Simulation summary

Within r²SCAN, C4 Hf1 Nb3 (Pm-3m) (remark: metallic, and in good metals electrons carry most of the heat) is found to have an electronic part of the thermal conductivity at 300 K derived from the electrical resistivity via the W–F law of 28 W/m·K, a bulk/shear modulus ratio of 1.40, a v_l of 7.96 km s⁻¹, a transverse sound velocity of 4.82 km s⁻¹, a Debye sound velocity v_D of 5.33 km s⁻¹, a θ_D of 702 K and a lower limit of lattice thermal conductivity of 1.9 W/m·K.
Within r²SCAN, Ga1 Ge1 Rh1 Ru1 (F-43m) (remark: metallic, and in good metals electrons carry most of the heat) is found to have an electronic part of the thermal conductivity at 300 K derived from the electrical resistivity via the W–F law of 37 W/m·K, a bulk/shear modulus ratio of 3.13, a v_l of 5.43 km s⁻¹, a transverse sound velocity of 2.57 km s⁻¹, a Debye sound velocity v_D of 2.89 km s⁻¹, a θ_D of 361 K and a lower limit of lattice thermal conductivity of 1.0 W/m·K.
Ca1 Ge2 Ru2 (I4/mmm) was studied in r²SCAN (remark: metallic, and in good metals electrons carry most of the heat), where its electronic part of the thermal conductivity at 300 K derived from the electrical resistivity via the W–F law equals 28 W/m·K, its bulk/shear modulus ratio equals 2.01, its v_l equals 5.13 km s⁻¹, its transverse sound velocity equals 2.80 km s⁻¹, its Debye sound velocity v_D equals 3.13 km s⁻¹, its θ_D equals 355 K and its lower limit of lattice thermal conductivity equals 0.87 W/m·K.
In3 Ru2 Sc3 (P-62m) was studied in r²SCAN (remark: metallic, and in good metals electrons carry most of the heat), where its electronic part of the thermal conductivity at 300 K derived from the electrical resistivity via the W–F law equals 16 W/m·K, its bulk/shear modulus ratio equals 2.38, its v_l equals 4.67 km s⁻¹, its transverse sound velocity equals 2.42 km s⁻¹, its Debye sound velocity v_D equals 2.71 km s⁻¹, its θ_D equals 299 K and its lower limit of lattice thermal conductivity equals 0.73 W/m·K.
Within r²SCAN, L12 TiPd3 (Pm-3m) (remark: metallic, and in good metals electrons carry most of the heat) is found to have an electronic part of the thermal conductivity at 300 K derived from the electrical resistivity via the W–F law of 57 W/m·K, a bulk/shear modulus ratio of 2.14, a v_l of 5.59 km s⁻¹, a transverse sound velocity of 3.00 km s⁻¹, a Debye sound velocity v_D of 3.35 km s⁻¹, a θ_D of 407 K and a lower limit of lattice thermal conductivity of 1.1 W/m·K.
Within r²SCAN, YTaN2 (R-3m) (remark: metallic, and in good metals electrons carry most of the heat) is found to have a κ_e at 300 K (Wiedemann–Franz, PBEsol) of 21 W/m·K, a bulk/shear modulus ratio of 1.68, a v_l of 6.68 km s⁻¹, a transverse sound velocity of 3.85 km s⁻¹, a Debye sound velocity v_D of 4.28 km s⁻¹, a θ_D of 554 K and a lower limit of lattice thermal conductivity of 1.5 W/m·K.
Within r²SCAN, Al1 Ni2 Zn1 (P4/mmm) (remark: metallic, and in good metals electrons carry most of the heat) is found to have an electronic part of the thermal conductivity at 300 K derived from the electrical resistivity via the W–F law of 93 W/m·K, a bulk/shear modulus ratio of 3.31, a v_l of 5.70 km s⁻¹, a transverse sound velocity of 2.64 km s⁻¹, a Debye sound velocity v_D of 2.98 km s⁻¹, a θ_D of 391 K and a lower limit of lattice thermal conductivity of 1.2 W/m·K.
B6 Hf1 V2 (P6/mmm) was studied in r²SCAN (remark: metallic, and in good metals electrons carry most of the heat), where its electronic part of the thermal conductivity at 300 K derived from the electrical resistivity via the W–F law equals 65 W/m·K, its bulk/shear modulus ratio equals 1.16, its v_l equals 8.88 km s⁻¹, its transverse sound velocity equals 5.63 km s⁻¹, its Debye sound velocity v_D equals 6.19 km s⁻¹, its θ_D equals 902 K and its lower limit of lattice thermal conductivity equals 2.7 W/m·K.